r2SCAN run on monoclinic MgPd8Cu2 [C2/m, #12] finished: intensity reflection coefficient at 450 nm = 58 %, intensity reflection coefficient at 550 nm = 63 %, intensity reflection coefficient at 633 nm = 66 %, intensity reflection coefficient at 650 nm = 67 %
r2SCAN run on Sr2Pd4Al3 [Cmce] finished: intensity reflection coefficient at 450 nm = 47 %, intensity reflection coefficient at 550 nm = 55 %, intensity reflection coefficient at 633 nm = 59 %, intensity reflection coefficient at 650 nm = 60 %
r2SCAN run on orthorhombic Hf2PdGa [Amm2, #38] finished: intensity reflection coefficient at 450 nm = 42 %, intensity reflection coefficient at 550 nm = 52 %, intensity reflection coefficient at 633 nm = 52 %, intensity reflection coefficient at 650 nm = 52 %
r2SCAN run on YCuAl2 [Cmcm] finished: intensity reflection coefficient at 450 nm = 43 %, intensity reflection coefficient at 550 nm = 43 %, intensity reflection coefficient at 633 nm = 44 %, intensity reflection coefficient at 650 nm = 45 %
r2SCAN run on tetragonal HfPd9Zn2 [P4/mmm, #123] finished: intensity reflection coefficient at 450 nm = 65 %, intensity reflection coefficient at 550 nm = 63 %, intensity reflection coefficient at 633 nm = 52 %, intensity reflection coefficient at 650 nm = 51 %
r²SCAN+rVV10 run on tetragonal Ba2Pt4Bi3Sb [P-4m2, #115] finished: intensity reflection coefficient at 450 nm = 40 %, intensity reflection coefficient at 550 nm = 44 %, intensity reflection coefficient at 633 nm = 53 %, intensity reflection coefficient at 650 nm = 53 %
r2SCAN run on monoclinic NiRu2Ir3 [C2/m, #12] finished: intensity reflection coefficient at 450 nm = 73 %, intensity reflection coefficient at 550 nm = 76 %, intensity reflection coefficient at 633 nm = 78 %, intensity reflection coefficient at 650 nm = 78 %
r2SCAN run on tetragonal MnFeZn2 [I4/mmm, #139] finished: intensity reflection coefficient at 450 nm = 48 %, intensity reflection coefficient at 550 nm = 51 %, intensity reflection coefficient at 633 nm = 53 %, intensity reflection coefficient at 650 nm = 54 %
r²SCAN+rVV10 run on BaLaAg2Sb2 [P-3m1] finished: intensity reflection coefficient at 450 nm = 40 %, intensity reflection coefficient at 550 nm = 48 %, intensity reflection coefficient at 633 nm = 49 %, intensity reflection coefficient at 650 nm = 48 %
r2SCAN run on cubic MgTiRuIr [F-43m, #216] finished: intensity reflection coefficient at 450 nm = 56 %, intensity reflection coefficient at 550 nm = 46 %, intensity reflection coefficient at 633 nm = 50 %, intensity reflection coefficient at 650 nm = 51 %
r2SCAN run on tetragonal ScMgHfAg [P4mm, #99] finished: intensity reflection coefficient at 450 nm = 62 %, intensity reflection coefficient at 550 nm = 55 %, intensity reflection coefficient at 633 nm = 66 %, intensity reflection coefficient at 650 nm = 66 %
r2SCAN run on tetragonal LaCr2C2 [I4/mmm, #139] finished: intensity reflection coefficient at 450 nm = 38 %, intensity reflection coefficient at 550 nm = 48 %, intensity reflection coefficient at 633 nm = 58 %, intensity reflection coefficient at 650 nm = 58 %
r2SCAN run on monoclinic LaNi2In2 [C2/m, #12] finished: intensity reflection coefficient at 450 nm = 47 %, intensity reflection coefficient at 550 nm = 49 %, intensity reflection coefficient at 633 nm = 51 %, intensity reflection coefficient at 650 nm = 52 %
r2SCAN run on cubic Ta3SiN4 [Pm-3m, #221] finished: intensity reflection coefficient at 450 nm = 63 %, intensity reflection coefficient at 550 nm = 70 %, intensity reflection coefficient at 633 nm = 73 %, intensity reflection coefficient at 650 nm = 73 %
r2SCAN run on orthorhombic Ca2Ag4Al3 [Cmce, #64] finished: intensity reflection coefficient at 450 nm = 67 %, intensity reflection coefficient at 550 nm = 73 %, intensity reflection coefficient at 633 nm = 74 %, intensity reflection coefficient at 650 nm = 74 %
r2SCAN run on hexagonal YScCSe [P-6m2, #187] finished: intensity reflection coefficient at 450 nm = 33 %, intensity reflection coefficient at 550 nm = 39 %, intensity reflection coefficient at 633 nm = 38 %, intensity reflection coefficient at 650 nm = 38 %
r²SCAN+rVV10 run on orthorhombic PdBiSb [Pmn21, #31] finished: intensity reflection coefficient at 450 nm = 66 %, intensity reflection coefficient at 550 nm = 66 %, intensity reflection coefficient at 633 nm = 65 %, intensity reflection coefficient at 650 nm = 65 %
r2SCAN run on tetragonal Mo10Si5P [I422, #97] finished: intensity reflection coefficient at 450 nm = 56 %, intensity reflection coefficient at 550 nm = 53 %, intensity reflection coefficient at 633 nm = 55 %, intensity reflection coefficient at 650 nm = 55 %
r2SCAN run on tetragonal La4Sn2N [I4/mmm, #139] finished: intensity reflection coefficient at 450 nm = 40 %, intensity reflection coefficient at 550 nm = 39 %, intensity reflection coefficient at 633 nm = 39 %, intensity reflection coefficient at 650 nm = 38 %
r2SCAN run on orthorhombic HfVIr [Imma, #74] finished: intensity reflection coefficient at 450 nm = 56 %, intensity reflection coefficient at 550 nm = 57 %, intensity reflection coefficient at 633 nm = 58 %, intensity reflection coefficient at 650 nm = 58 %
r2SCAN run on monoclinic CaP5 [P21/m, #11] finished: intensity reflection coefficient at 450 nm = 32 %, intensity reflection coefficient at 550 nm = 30 %, intensity reflection coefficient at 633 nm = 31 %, intensity reflection coefficient at 650 nm = 33 %
r2SCAN run on ZnGa2Sn [Cmcm] finished: intensity reflection coefficient at 450 nm = 88 %, intensity reflection coefficient at 550 nm = 86 %, intensity reflection coefficient at 633 nm = 85 %, intensity reflection coefficient at 650 nm = 85 %
r2SCAN run on hexagonal Hf3Zr3GeSb2 [P-62m, #189] finished: intensity reflection coefficient at 450 nm = 41 %, intensity reflection coefficient at 550 nm = 64 %, intensity reflection coefficient at 633 nm = 60 %, intensity reflection coefficient at 650 nm = 61 %
r2SCAN run on orthorhombic AcMgPtZn2 [Imm2, #44] finished: intensity reflection coefficient at 450 nm = 56 %, intensity reflection coefficient at 550 nm = 56 %, intensity reflection coefficient at 633 nm = 72 %, intensity reflection coefficient at 650 nm = 73 %